{"formula": "Sr2TeF2", "sg": "I4/mmm", "case": "at 300 K", "xc": "r²SCAN", "κ_L along a [W m-1 K-1]": 4.5, "κ_lat (b axis) [W m-1 K-1]": 4.5, "lattice part of the thermal conductivity along c [W m-1 K-1]": 2.9}
{"formula": "Sr3BiN", "sg": "P63/mmc", "case": "at 300 K", "xc": "r2SCAN+rVV10", "κ_L [W m-1 K-1]": 3.3, "k_L (no isotope scattering) [W m-1 K-1]": 3.3, "lattice contribution to the thermal conductivity with 100 nm grains [W m-1 K-1]": 2.7, "thermal diffusivity α (lattice only) [mm²/s]": 2.5, "volumetric heat capacity at constant volume [MJ/(m³ K)]": 1.33, "heat-capacity-weighted anharmonic phonon linewidth as a percentage of frequency": 2.4}
{"formula": "La2ReO5", "sg": "I4/m", "case": "at 300 K", "xc": "r²SCAN", "κ_L along a [W m-1 K-1]": 6.0, "κ_lat (b axis) [W m-1 K-1]": 6.0, "lattice part of the thermal conductivity along c [W m-1 K-1]": 6.2}
{"formula": "Mg4VO5", "sg": "I4/m", "case": "at 300 K", "xc": "r2SCAN+U", "κ_L [W m-1 K-1]": 33, "k_L (no isotope scattering) [W m-1 K-1]": 35, "lattice contribution to the thermal conductivity with 100 nm grains [W m-1 K-1]": 18, "thermal diffusivity α (lattice only) [mm²/s]": 10, "volumetric heat capacity at constant volume [MJ/(m³ K)]": 3.27, "heat-capacity-weighted anharmonic phonon linewidth as a percentage of frequency": 0.67}
{"formula": "SmBi2O4Br", "sg": "P4/mmm", "case": "at 300 K", "xc": "r²SCAN", "κ_L along a [W m-1 K-1]": 9.6, "κ_lat (b axis) [W m-1 K-1]": 9.6, "lattice part of the thermal conductivity along c [W m-1 K-1]": 1.5}
{"formula": "K2Sn2Si2O7", "sg": "P-3m1", "case": "at 600 K", "xc": "r²SCAN", "κ_L [W m-1 K-1]": 1.9, "k_L (no isotope scattering) [W m-1 K-1]": 2.0, "lattice contribution to the thermal conductivity with 100 nm grains [W m-1 K-1]": 1.7, "thermal diffusivity α (lattice only) [mm²/s]": 0.82, "volumetric heat capacity at constant volume [MJ/(m³ K)]": 2.39, "heat-capacity-weighted anharmonic phonon linewidth as a percentage of frequency": 5.5}
{"formula": "In2GaVO6", "sg": "R3", "case": "at 600 K", "xc": "r2SCAN+U", "κ_L along a [W m-1 K-1]": 3.4, "κ_lat (b axis) [W m-1 K-1]": 3.4, "lattice part of the thermal conductivity along c [W m-1 K-1]": 3.7}
{"formula": "InSiO3", "sg": "P-31m", "case": "at 300 K", "xc": "r²SCAN", "κ_L along a [W m-1 K-1]": 29, "κ_lat (b axis) [W m-1 K-1]": 29, "lattice part of the thermal conductivity along c [W m-1 K-1]": 19}
{"formula": "Ba2CaFeO6", "sg": "Fm-3m", "case": "at 300 K", "xc": "r2SCAN+U", "remark": "metallic, and in good metals electrons carry most of the heat; the lattice part leaves out scattering by electrons, so may be too high", "κ_L [W m-1 K-1]": 4.5, "k_L (no isotope scattering) [W m-1 K-1]": 4.5, "lattice contribution to the thermal conductivity with 100 nm grains [W m-1 K-1]": 2.7, "thermal diffusivity α (lattice only) [mm²/s]": 1.8, "volumetric heat capacity at constant volume [MJ/(m³ K)]": 2.48, "heat-capacity-weighted anharmonic phonon linewidth as a percentage of frequency": 3.2}
{"formula": "Sr2CaO3", "sg": "Fddd", "case": "at 600 K", "xc": "r²SCAN", "κ_L [W m-1 K-1]": 3.1, "k_L (no isotope scattering) [W m-1 K-1]": 3.1, "lattice contribution to the thermal conductivity with 100 nm grains [W m-1 K-1]": 2.2, "thermal diffusivity α (lattice only) [mm²/s]": 1.3, "volumetric heat capacity at constant volume [MJ/(m³ K)]": 2.50, "heat-capacity-weighted anharmonic phonon linewidth as a percentage of frequency": 6.9}
{"formula": "pyroxene CaZnGe2O6", "case": "at 300 K", "xc": "r²SCAN", "κ_L [W m-1 K-1]": 4.1, "k_L (no isotope scattering) [W m-1 K-1]": 4.2, "lattice contribution to the thermal conductivity with 100 nm grains [W m-1 K-1]": 3.2, "thermal diffusivity α (lattice only) [mm²/s]": 1.6, "volumetric heat capacity at constant volume [MJ/(m³ K)]": 2.61, "heat-capacity-weighted anharmonic phonon linewidth as a percentage of frequency": 2.4}
{"formula": "Ba4Mn3O10", "sg": "Cmce", "case": "at 300 K", "xc": "r2SCAN+U", "κ_L along a [W m-1 K-1]": 4.0, "κ_lat (b axis) [W m-1 K-1]": 2.2, "lattice part of the thermal conductivity along c [W m-1 K-1]": 2.9}
{"formula": "Ba2CrO4", "sg": "P21/c", "case": "at 300 K", "xc": "r2SCAN+U", "κ_L along a [W m-1 K-1]": 0.81, "κ_lat (b axis) [W m-1 K-1]": 1.2, "lattice part of the thermal conductivity along c [W m-1 K-1]": 0.76}
{"formula": "Zr2Se3S", "sg": "Pmn21", "case": "at 300 K", "xc": "r2SCAN+rVV10", "κ_L along a [W m-1 K-1]": 9.4, "κ_lat (b axis) [W m-1 K-1]": 8.2, "lattice part of the thermal conductivity along c [W m-1 K-1]": 1.7}
{"formula": "cubic Laves phase TaCr2", "case": "at 600 K", "xc": "r²SCAN", "remark": "metallic, and in good metals electrons carry most of the heat; by r2SCAN, their part is 19 W/(m K) at 300 K; the lattice part leaves out scattering by electrons, so may be too high", "κ_L [W m-1 K-1]": 18, "k_L (no isotope scattering) [W m-1 K-1]": 18, "lattice contribution to the thermal conductivity with 100 nm grains [W m-1 K-1]": 9.9, "thermal diffusivity α (lattice only) [mm²/s]": 5.9, "volumetric heat capacity at constant volume [MJ/(m³ K)]": 2.96, "heat-capacity-weighted anharmonic phonon linewidth as a percentage of frequency": 0.54}
{"formula": "platinum tetrafluoride", "sg": "Fdd2", "case": "at 300 K", "xc": "r²SCAN", "κ_L along a [W m-1 K-1]": 3.8, "κ_lat (b axis) [W m-1 K-1]": 5.2, "lattice part of the thermal conductivity along c [W m-1 K-1]": 2.8}
{"formula": "NbS2Br2", "sg": "P-1", "case": "at 300 K", "xc": "r2SCAN+rVV10", "κ_L [W m-1 K-1]": 4.9, "k_L (no isotope scattering) [W m-1 K-1]": 4.9, "lattice contribution to the thermal conductivity with 100 nm grains [W m-1 K-1]": 3.2, "thermal diffusivity α (lattice only) [mm²/s]": 3.2, "volumetric heat capacity at constant volume [MJ/(m³ K)]": 1.52, "heat-capacity-weighted anharmonic phonon linewidth as a percentage of frequency": 1.1}
{"formula": "CsYHgSe3", "sg": "Cmcm", "case": "at 300 K", "xc": "r2SCAN+rVV10", "κ_L [W m-1 K-1]": 1.1, "k_L (no isotope scattering) [W m-1 K-1]": 1.1, "lattice contribution to the thermal conductivity with 100 nm grains [W m-1 K-1]": 0.86, "thermal diffusivity α (lattice only) [mm²/s]": 0.82, "volumetric heat capacity at constant volume [MJ/(m³ K)]": 1.30, "heat-capacity-weighted anharmonic phonon linewidth as a percentage of frequency": 3.1}
{"formula": "arsenic dioxide", "sg": "P-1", "case": "at 300 K", "xc": "r2SCAN+rVV10", "κ_L [W m-1 K-1]": 6.2, "k_L (no isotope scattering) [W m-1 K-1]": 6.2, "lattice contribution to the thermal conductivity with 100 nm grains [W m-1 K-1]": 4.1, "thermal diffusivity α (lattice only) [mm²/s]": 2.8, "volumetric heat capacity at constant volume [MJ/(m³ K)]": 2.24, "heat-capacity-weighted anharmonic phonon linewidth as a percentage of frequency": 1.6}
{"formula": "Mg2SnSiP4", "sg": "I-4", "case": "at 300 K", "xc": "r²SCAN", "κ_L [W m-1 K-1]": 17, "k_L (no isotope scattering) [W m-1 K-1]": 18, "lattice contribution to the thermal conductivity with 100 nm grains [W m-1 K-1]": 6.8, "thermal diffusivity α (lattice only) [mm²/s]": 11, "volumetric heat capacity at constant volume [MJ/(m³ K)]": 1.55, "heat-capacity-weighted anharmonic phonon linewidth as a percentage of frequency": 0.60}
{"formula": "BaAg6O4", "sg": "Pnna", "case": "at 300 K", "xc": "r²SCAN", "κ_L [W m-1 K-1]": 0.57, "k_L (no isotope scattering) [W m-1 K-1]": 0.57, "lattice contribution to the thermal conductivity with 100 nm grains [W m-1 K-1]": 0.55, "thermal diffusivity α (lattice only) [mm²/s]": 0.27, "volumetric heat capacity at constant volume [MJ/(m³ K)]": 2.11, "heat-capacity-weighted anharmonic phonon linewidth as a percentage of frequency": 6.2}
{"formula": "BaGa2Se2S2", "sg": "Cccm", "case": "at 300 K", "xc": "r2SCAN+rVV10", "κ_L along a [W m-1 K-1]": 5.8, "κ_lat (b axis) [W m-1 K-1]": 2.4, "lattice part of the thermal conductivity along c [W m-1 K-1]": 2.0}
{"formula": "FeRuO4", "sg": "P21/c", "case": "at 300 K", "xc": "r2SCAN+U", "κ_L [W m-1 K-1]": 16, "k_L (no isotope scattering) [W m-1 K-1]": 17, "lattice contribution to the thermal conductivity with 100 nm grains [W m-1 K-1]": 9.8, "thermal diffusivity α (lattice only) [mm²/s]": 5.6, "volumetric heat capacity at constant volume [MJ/(m³ K)]": 2.94, "heat-capacity-weighted anharmonic phonon linewidth as a percentage of frequency": 1.7}
{"formula": "SrMg2BiSb", "sg": "P3m1", "case": "at 600 K", "xc": "r2SCAN+rVV10", "κ_L along a [W m-1 K-1]": 2.5, "κ_lat (b axis) [W m-1 K-1]": 2.5, "lattice part of the thermal conductivity along c [W m-1 K-1]": 2.0}